First-principles data

DFT (PBE) predicts that orthorhombic As2GeRb2 [Ibam] (element: As) has a field gradient Vzz at As of -22.06 10²¹ V/m², an asymmetry η of the gradient at As of 0.74, a quadrupole coupling of ⁷⁵As of 165.9 MHz and a quadrupole resonance frequency of ⁷⁵As of 90.22 MHz.
r²SCAN+rVV10 predicts that cubic AsRhS [P2_13] has a field gradient Vzz at As of 25.18 10²¹ V/m², an asymmetry η of the gradient at As of 0.00, a quadrupole resonance frequency of ⁷⁵As of 94.66 MHz and a quadrupole coupling of ⁷⁵As of 189.33 MHz.
r²SCAN+rVV10 gives As2O3Te2Cl8 [I-4] a field gradient Vzz at As of -29.44 10²¹ V/m², an asymmetry η of the gradient at As of 0.03, a quadrupole resonance frequency of ⁷⁵As of 110.7 MHz and a quadrupole coupling of ⁷⁵As of 221.4 MHz.
r²SCAN+rVV10 predicts that K3Al2As3 [P21/m] has a field gradient Vzz at As of -8.96 10²¹ V/m², an asymmetry η of the gradient at As of 0.10, a quadrupole resonance frequency of ⁷⁵As of 33.75 MHz and a quadrupole coupling of ⁷⁵As of 67.39 MHz.
r²SCAN+rVV10 predicts that tetragonal AlAs2Rb [P4_2/mnm] has a field gradient Vzz at As of 27.22 10²¹ V/m², an asymmetry η of the gradient at As of 0.25, a quadrupole resonance frequency of ⁷⁵As of 103.4 MHz and a quadrupole coupling of ⁷⁵As of 204.66 MHz.